Simulation summary

NaAs [P2₁2₁2₁] by r2SCAN → hole effective mass along the a axis 0.67 m_e, hole mass parallel to the c-axis 0.80 m_e, effective mass of holes in the b direction 1.2 m_e
C₁₇H₁₇ClN₂O [P1̄] by r2SCAN+rVV10 → hole mass mh at 13 degrees from [11̄1̄] 6.2 m_e, hole mass mh at 25 degrees from [111̄] 16 m_e, mh at 28° to [100] 30 m_e
NbTaFeO₆ [P4₂nm] by r2SCAN+U → hole mass parallel to the c-axis 8.1 m_e
SrNa₅Cl₇ [Cmcm] by r2SCAN → hole mass parallel to the c-axis 2.4 m_e, effective mass of holes in the b direction 4.5 m_e, hole effective mass along the a axis 5.2 m_e
NiZr4(PO4)6 [Pc] by r2SCAN+U → effective mass of holes in the b direction 22 m_e, mh at 12° to [100] 24 m_e, hole eff. mass (12° from ab-plane normal) 35 m_e
PtRhF6 [P-1] by r2SCAN → effective mass of holes at 17° to the ac-plane normal 3.3 m_e, hole mass mh at 15 degrees from [101̄] 8.5 m_e
ZnMg₂LaP₃ [P6₃/mmc] by r2SCAN → effective mass of holes in the a–b plane 0.41 m_e, hole mass parallel to the c-axis 5.3 m_e
Cu₃B₆O₁₂·H₂O [Fdd2] by r2SCAN → hole mass parallel to the c-axis 4.7 m_e, hole effective mass along the a axis 12 m_e, effective mass of holes in the b direction 16 m_e
InAgGeTe₄ [I4̄] by r2SCAN+rVV10 → effective mass of holes in the a–b plane 0.49 m_e, hole mass parallel to the c-axis 0.55 m_e
ZnGaCrO4 [Imma] by r2SCAN+U → effective mass of holes in the b direction 3.0 m_e, hole effective mass along the a axis 14 m_e, hole mass parallel to the c-axis 20 m_e
C₈H₆AgN₃O₂ [P2₁/c] by r2SCAN+rVV10 → effective mass of holes in the b direction 4.5 m_e, hole mass parallel to the c-axis 22 m_e
CrMnLi₂O₄ [C2/c] by r2SCAN+U → hole eff. mass (2° from ab-plane normal) 1.6 m_e, effective mass of holes in the b direction 2.1 m_e
AgYSrS₃ [Pnma] by r2SCAN → effective mass of holes in the b direction 0.77 m_e, hole effective mass along the a axis 1.0 m_e, hole mass parallel to the c-axis 2.3 m_e
GaHg₂AgS₄ [I4̄2m] by r2SCAN → effective mass of holes in the a–b plane 1.2 m_e, hole mass parallel to the c-axis 0.90 m_e
Li₂BaMgP₂O₈ [P3̄] by r2SCAN → effective mass of holes in the a–b plane 3.7 m_e, hole mass parallel to the c-axis 8.3 m_e
AcHSe [P63/mmc] by r2SCAN → effective mass of holes in the a–b plane 1.4 m_e, hole mass parallel to the c-axis 1.9 m_e